Simulation summary

crystal, case, method, remark, thermodynamic threshold energy at 0 K [eV]
"dissociative electron ionisation of an isolated WSCl4 molecule giving neutral WCl4, S⁺ and 2 outgoing electrons", -, CCSD(T)//ωB97X-D3(BJ), not checked against measurements; some of this molecule's thresholds have a large triples correction, 14.35
gas-phase dissociative electron attachment e⁻ + MoCl4(OMe) → MoCl3(OMe)⁻ + Cl, -, PBE0-D3(BJ)//ωB97X-D3(BJ), not checked against measurements, 0.10
gas-phase dissociative electron attachment e⁻ + CuCp(PH3) → Cu(PH3) + Cp⁻, -, ωB97M-V//ωB97X-D3(BJ), not checked against measurements, 1.83
the gas-phase dissociative ionization e⁻ + LaI2 → LaI + I⁺ + 2 e⁻, -, CCSD(T)//ωB97X-D3(BJ), "not checked against measurements; includes a large, rough spin-orbit shift; a ground state's spin is unsure", 13.94
the gas-phase dissociative ionization e⁻ + Ru(dmbd)(CO) → Ru(CO)⁺ + dmbd + 2 e⁻, "dmbd: 2,3-dimethylbutadiene", PBE0-D3(BJ)//ωB97X-D3(BJ), not checked against measurements, 10.25
the gas-phase dissociative electron attachment e⁻ + MoO2(OH)2 → MoO(OH)2 + O⁻, -, r2SCAN-D4//ωB97X-D3(BJ), not checked against measurements; a ground state's spin is unsure, 5.38
"dissociative electron ionisation of an isolated CHCl2Br molecule giving neutral CHCl2, Br⁺ and 2 outgoing electrons", -, ωB97M-V//ωB97X-D3(BJ), -, 14.15
gas-phase dissociative electron attachment e⁻ + Mo(vinyl)F5 → MoF5⁻ + C2H3, -, r2SCAN-D4//ωB97X-D3(BJ), not checked against measurements, -1.30
gas-phase dissociative electron attachment e⁻ + MoCl5(NHMe2) → MoCl4(NHMe2) + Cl⁻, -, B2GP-PLYP-D3(BJ)//ωB97X-D3(BJ), not checked against measurements, -1.54
gas-phase dissociative ionization e⁻ + SnH2(NCMe) → SnH(NCMe)⁺ + H + 2 e⁻, NCMe: acetonitrile, CCSD(T)//ωB97X-D3(BJ), not checked against measurements, 8.58
gas-phase dissociative electron attachment e⁻ + Mg(NMe2)(OH) → Mg(OH)⁻ + NMe2, -, PBE0-D3(BJ)//ωB97X-D3(BJ), not checked against measurements, 1.53
the gas-phase dissociative electron attachment e⁻ + Si(CH2SiMe3)(OMe)3 → Si(OMe)3 + CH2SiMe3⁻, -, r2SCAN-D4//ωB97X-D3(BJ), not checked against measurements, 3.18